Calculated properties

formula  system  theory  remark  result
an antiparallel bilayer of MoSe2 on WSe2 midway between AbA BaB and AbA CbC stacking  sites lettered from the bottom, anions in capitals, strained to a common lattice, doped by two symmetric gates, carriers at 300 K, atoms held fixed  DFT (LDA)  not checked against measurements  electronic free energy relative to AbA BaB stacking with 3×10¹³ holes per cm² 34.82 meV per unit cell; electronic free energy relative to AbA BaB stacking with 1×10¹³ holes per cm² 33.64 meV per unit cell; electronic free energy relative to AbA BaB stacking with 0.3×10¹³ holes per cm² 33.11 meV per unit cell; electronic free energy relative to AbA BaB stacking with no carriers 32.87 meV per unit cell; electronic free energy relative to AbA BaB stacking with 0.3×10¹³ electrons per cm² 32.96 meV per unit cell; electronic free energy relative to AbA BaB stacking with 1×10¹³ electrons per cm² 33.13 meV per unit cell
bare, unpassivated (110) NiAl  N atom (bonded to N and O, and to Ni of the surface) of intact adsorbed N2O, 1.08 nm⁻² coverage  r²SCAN+rVV10  at best metastable, as a reacted form is lower  bond distance R(N–N) 1.29 Å; r(N-O) 1.37 Å; adsorbate–substrate bond distance d(N–Ni) 2.06 Å; height along the surface normal, measured from the adsorbate-free slab's topmost heavy atom 1.7 Å
pair of neutral Na and Kr atoms in vacuum  lowest state found, referenced to the free atoms  scalar-relativistic MP2  not checked against measurements  interaction potential at an internuclear distance of 0.2 Å 7617.5 eV; interaction potential at an internuclear distance of 0.25 Å 4796.6 eV; interaction potential at an internuclear distance of 0.3 Å 3145.7 eV; interaction potential at an internuclear distance of 0.35 Å 2140.7 eV; interaction potential at an internuclear distance of 0.4 Å 1511.4 eV; interaction potential at an internuclear distance of 0.45 Å 1105.2 eV
clean Mo(110)  Si atom (bonded to 4 Cl) of intact adsorbed SiCl4, 0.89 nm⁻² coverage  RPBE ΔSCF on r²SCAN+rVV10 geometries  not checked against measurements; at best metastable, as a reacted form is lower  shift in Si 2p3/2 core ionisation energy (binding energy plus adsorbate-free surface work function) relative to silicon attached to 4 Cl in SiCl$_4$ gas -2.49 eV